Calculated properties

[r2SCAN meta-GGA] F-substituted O site at the (101) twin boundary of monoclinic-phase HfO₂, most stable site, charge +1, one solute atom per 0.82 nm² (remark: no finite-size charge correction): distance between the fluorine solute and its closest hafnium neighbor = 2.15 Å, distance between the fluorine solute and its closest oxygen neighbor = 2.39 Å, q_Bader of the F solute = -0.81 e, Voronoi volume V_V of solute F = 13.6 Å³